Relaxed structures from a DFT study of the reaction Ru(Me-amd)2(CO)2* → Ru(Me-amd)(CO)2* + Me-amd* on Ru(0001) precovered with 13.2 Al per nm²

They can include metastable forms and reference structures, such as a clean host or a free molecule. Learned potentials proposed many of the starting structures, and made any amorphous part.

A slab (Al21Ru100), relaxed in rev-vdW-DF2 with the first 50 atoms held:
121
Lattice="13.5531 0 0 -6.7765 11.7373 0 0 0 30" pbc="T T F"
Ru 0 1.565 6
Ru 2.711 1.565 6
Ru 5.421 1.565 6
Ru 8.132 1.565 6
Ru 10.842 1.565 6
Ru -1.355 3.912 6
Ru 1.355 3.912 6
Ru 4.066 3.912 6
Ru 6.777 3.912 6
Ru 9.487 3.912 6
Ru -2.711 6.26 6
Ru 0 6.26 6
Ru 2.711 6.26 6
Ru 5.421 6.26 6
Ru 8.132 6.26 6
Ru -4.066 8.607 6
Ru -1.355 8.607 6
Ru 1.355 8.607 6
Ru 4.066 8.607 6
Ru 6.776 8.607 6
Ru -5.421 10.955 6
Ru -2.711 10.955 6
Ru 0 10.955 6
Ru 2.711 10.955 6
Ru 5.421 10.955 6
Ru 1.355 0.782 8.138
Ru 4.066 0.782 8.138
Ru 6.777 0.782 8.138
Ru 9.487 0.782 8.138
Ru 12.198 0.782 8.138
Ru 0 3.13 8.138
Ru 2.711 3.13 8.138
Ru 5.421 3.13 8.138
Ru 8.132 3.13 8.138
Ru 10.843 3.13 8.138
Ru -1.355 5.477 8.138
Ru 1.355 5.477 8.138
Ru 4.066 5.477 8.138
Ru 6.777 5.477 8.138
Ru 9.487 5.477 8.138
Ru -2.711 7.825 8.138
Ru 0 7.825 8.138
Ru 2.711 7.825 8.138
Ru 5.421 7.825 8.138
Ru 8.132 7.825 8.138
Ru -4.066 10.172 8.138
Ru -1.355 10.172 8.138
Ru 1.355 10.172 8.138
Ru 4.066 10.172 8.138
Ru 6.777 10.172 8.138
Ru 5.424 1.559 10.241
Ru 8.131 1.561 10.246
Ru 10.842 1.56 10.249
Ru -1.356 3.916 10.246
Ru 4.063 3.91 10.229
Ru 6.781 3.913 10.24
Ru 9.485 3.917 10.233
Ru -2.709 6.26 10.238
Ru 2.709 6.263 10.241
Ru 5.425 6.262 10.241
Ru -4.065 8.608 10.238
Ru -1.349 8.61 10.248
Ru 4.063 8.607 10.248
Ru 6.78 8.602 10.234
Ru -5.418 10.95 10.246
Ru 5.42 10.954 10.25
Ru -0.003 1.562 10.253
Ru 2.712 1.564 10.253
Ru 1.357 3.913 10.253
Ru 0.007 6.259 10.257
Ru 8.135 6.26 10.267
Ru 1.357 8.605 10.253
Ru -2.708 10.958 10.256
Ru 0 10.955 10.253
Ru 2.712 10.953 10.252
Ru 5.418 3.148 12.338
Ru 8.138 3.147 12.345
Ru 4.086 5.459 12.339
Ru 5.445 7.815 12.347
Ru 1.358 0.77 12.377
Ru 4.072 0.79 12.398
Ru 6.78 0.8 12.407
Ru 9.484 0.795 12.402
Ru 12.195 0.776 12.381
Ru -0.007 3.132 12.377
Ru 2.722 3.132 12.369
Ru 10.832 3.138 12.361
Ru -1.364 5.481 12.365
Ru 1.371 5.472 12.398
Ru 6.769 5.468 12.403
Ru 9.503 5.475 12.385
Ru -2.726 7.813 12.352
Ru -0.007 7.818 12.411
Ru 2.733 7.811 12.408
Ru 8.143 7.833 12.384
Ru -4.064 10.156 12.367
Ru -1.361 10.162 12.41
Ru 1.359 10.169 12.403
Ru 4.081 10.154 12.404
Ru 6.784 10.151 12.364
Al -0.006 1.563 14.468
Al 2.687 1.593 14.478
Al 10.829 1.652 14.489
Al 5.383 1.793 14.479
Al 8.111 1.793 14.485
Al 1.367 3.879 14.476
Al -1.567 4.036 14.459
Al 5.286 4.612 14.45
Al 8.255 4.614 14.457
Al 2.892 6.115 14.478
Al -0.057 6.208 14.495
Al -4.001 7.074 14.451
Al 6.774 7.179 14.459
Al -1.555 8.494 14.488
Al 4.258 8.474 14.487
Al 1.378 8.557 14.486
Al -5.419 10.71 14.461
Al -2.784 10.934 14.497
Al 5.491 10.902 14.489
Al -0.033 10.998 14.487
Al 2.729 10.965 14.492
